r²SCAN+rVV10 predicts that HCHO on fluorinated monoclinic HfO<sub>2</sub>(-111) with 18.3 F/nm² (molecular adsorbate, areal density 0.76 nm⁻²) (remark: the surface is metastable, as it has a lower form; a bond of the surface opens) has a shortest bond from adsorbate O to surface Hf of 2.29 Å, a largest change in C-O bond length on adsorption of 0.018 Å and a largest change in C-H bond length on adsorption of -0.013 Å.
rev-vdW-DF2 predicts that surface-bound SiI<sub>2</sub>OCH<sub>3</sub> on (210)-oriented HfSi (silicon termination, axial lengths b < c < a) has a shortest bond from adsorbate O to surface Hf of 2.24 Å, a shortest bond from adsorbate Si to surface Hf of 2.63 Å, a shortest bond from adsorbate I to surface Hf of 3.00 Å, a C-H bond length within the adsorbate of 1.10 Å, a C-O bond length within the adsorbate of 1.45 Å and a O-Si bond length within the adsorbate of 1.76 Å.